DFT results

SrPd₂Ge₂ (No. 139) by GGA-PBE => D(E) averaged from about 0.2 eV below to about 0.2 eV above EF 0.561 states/eV per atom
simple cubic Bi by DFT-LDA => D(E) averaged from about 0.2 eV below to about 0.2 eV above EF 0.552 states/eV per atom, Fermi-surface average of vF 16.90 10⁵ m/s, GH 20.24 GPa, modulus of elasticity (Hill average) 54.07 GPa, elastic stiffness constant C11 142.7 GPa, elastic stiffness constant C12 11.16 GPa [lab value: Bi (R-3m): shear modulus = 12 GPa (static), Young's modulus = 32 GPa (in tension)]
L10 NiFe (No. 123) by MS2 => D(E) averaged from about 0.2 eV below to about 0.2 eV above EF 0.626 states/eV per atom, Fermi-surface average of vF 5.100 10⁵ m/s, near-EF spin polarization -52.35 %, largest single-site spin moment (m_max) 2.805 μB [lab value: Fe0.5Ni0.5 (alloy, Fm-3m): ordered moment = 2.54 μB (single crystal, for Fe, 300 K, disordered, neutron scattering)]
WZrSSe₃ (No. 156) by DFT-LDA (remark: doubtful) => D(E) averaged from about 0.2 eV below to about 0.2 eV above EF 0.230 states/eV per atom